r2SCAN run on La-Au-Sn compound LaAuSn [F-43m] finished: compression modulus = 75 GPa